First-principles data

Pb2Sn2S3Se (R-3m) by DFT-r2SCAN => volume 26.3 Å³ per atom
orthorhombic manganese monoboride (Cmcm) by optB88-vdW => density of states within about 0.4 eV of the Fermi level 0.636 states/eV per atom, spin polarisation near the Fermi level 23.25 %, largest spin moment on one atom 1.812 μB
tetragonal Ba$_{4}$CaF$_{10}$(100) surface (I4/m), 9.5 Å thick layer by r2SCAN+SOC (remark: doubtful: it includes the strain energy of another functional's geometry) => surface energy 0.97 J/m²
orthorhombic cuprous chromite (Cmcm), Cu-site Cd, substituted fraction x = 1/8 by DD-PBE0 (remark: doubtful) => net spin moment of the cell 0.500 μB, largest spin moment on one atom 2.761 μB
RhNbO4 (P2/c), (010) surface, 17.1 Å film by DFT-HSE06 => surface energy 1.48 J/m²
hexagonal La$_{3}$HfSb$_{5}$ (P6$_{3}$/mcm), neutral Sb vacancy (7-fold site), supercell size: 36 atoms, reference: pure elements by DFT-r2SCAN => formation energy 2.06 eV
orthorhombic La$_{3}$Mn$_{2}$N$_{5}$(010) surface (Immm), 7.5 Å thick layer by PET-OMat-S (machine-learned potential) (remark: not the ground state) => surface energy 1.13 J/m²
orthorhombic silver thioarsenate (Pmn2$_{1}$), S-site Br (site 1 of 3), substituted fraction x = 1/16 by GAM (remark: doubtful: it includes the strain energy of another functional's geometry) => substitution energy -0.15 eV
orthorhombic Hf$_{3}$Ir$_{2}$PdZnIn$_{2}$ (Amm2) by MS2 (remark: doubtful: it includes the strain energy of another functional's geometry) => formation energy -0.67 eV per atom
orthorhombic Ta$_{3}$W$_{3}$Mo$_{2}$ (Amm2), Ta-site Nb (next to 2 Mo, 2 Ta and 4 W), substituted fraction x = 1/12 by r2SCAN+SOC (remark: doubtful: it includes the strain energy of another functional's geometry) => substitution energy 0.08 eV
NbPd3Au5 (Imm2) by MS1 (remark: doubtful: it includes the strain energy of another functional's geometry) => energy of mixing from NbPd8 and NbAu8 in the I4/mmm structure -72.48 meV/atom
monoclinic Au$_{8}$In (C2/m), neutral Au vacancy (site 2 of 3), calculated in a cell of 27 atoms by DFT-PBEsol => density of states within about 0.4 eV of the Fermi level 0.310 states/eV per atom